Heusler YPd2Sb by HSE06 hybrid DFT -> calculated electronic band gap Eg with SOC included 0.00 eV
Ca2YTcO6 (P21/c) by r2SCAN meta-GGA -> effective hole mass parallel to b 2.9 m_e, hole effective mass mh* at 9° from [100] 4.5 m_e, hole effective mass at 9° from the normal to the ab plane 7.0 m_e
Ca4AuGe3 (Pmm2) by r2SCAN meta-GGA -> L* 72, CIE 1976 a* coordinate -1, CIELAB b* 0.00, CIE 1976 a,b chroma 1
Y2Zn3Ga4Al (P-4m2) by r2SCAN meta-GGA -> bare plasma frequency ωpl 4.43 eV, √⟨v_F²⟩ 7.60 ×10⁵ m/s, resistivity–mean free path product (ρλ) 20.8 ×10⁻¹⁶ Ω m², minimum unscreened plasma frequency 3.29 eV, largest principal value of ωp 4.90 eV, ρλ product along the best axis 18.0 ×10⁻¹⁶ Ω m²
Ta2VPt3 (Pmma) by r2SCAN meta-GGA -> elastic tensor component C44 93.4 GPa, elastic tensor component C55 122 GPa, elastic tensor component C66 91.4 GPa
ScZrAu (Pnma) by r2SCAN meta-GGA -> mean Bader charge on scandium atoms 1.47 e, mean Bader charge on zirconium atoms 1.39 e, mean Bader charge on gold atoms -2.86 e
Na3LaAc2S6 (C2/m) by r2SCAN+rVV10 -> mean atoms-in-molecules (AIM) basin volume for Na 9.9 Å^3, mean atoms-in-molecules (AIM) basin volume for La 21.4 Å^3, mean atoms-in-molecules (AIM) basin volume for Ac 24.5 Å^3, mean atoms-in-molecules (AIM) basin volume for S 36.1 Å^3
NaNO (P21/c) by r2SCAN meta-GGA -> shortest N–N bond length 1.27 Å, shortest N–O bond length 1.34 Å, shortest Na–O bond length 2.34 Å
silica (P21/c) by r2SCAN meta-GGA -> electron m* at 3° relative to the a axis 0.54 m_e, effective electron mass in the b direction 0.56 m_e, effective electron mass at 3° to the ab-plane normal 0.57 m_e [measured: SiO2 (amorphous): electron mass = 0.5 m_e (film, tunnelling effective mass, thermally grown thin oxide, Fowler-Nordheim tunnelling)]
ZrNi2In5 (I4/mmm) by r2SCAN meta-GGA -> imaginary part of the interband dielectric function at 3 eV 21, imaginary part of the interband dielectric function at 5 eV 11
C16H14N2O3S2 (P-1) by r2SCAN meta-GGA -> r2SCAN band gap without spin-orbit coupling 2.82 eV
Y4Zr3O12 (P-1) by r2SCAN meta-GGA -> electron effective mass m* 7.20 m_e
Tl3CoCl5 (I4/mcm) by r2SCAN+U+rVV10 -> barycentre of the filled part of the Cl 3p band referenced to the valence band edge Ev -2.21 eV
MgFe2P2 (I4/mmm) by HSE06 hybrid DFT -> calculated energy band gap 0.00 eV
thulium nickel borocarbide (I4/mmm) by r2SCAN meta-GGA (remark: metallic, and in good metals electrons carry most of the heat) -> B/G 2.42, longitudinal speed of sound 6.10 km/s, transverse sound velocity 3.14 km/s, average acoustic velocity 3.52 km/s, Debye temperature 479 K, minimum lattice thermal conductivity 1.4 W/m·K [measured: TmNi2B2C (phase not stated): Debye temperature = 320 K (1.5 to 400 K, calorimetric, specific heat)]
BiNiTe (P213) by HSE06 hybrid DFT -> calculated energy band gap 0.00 eV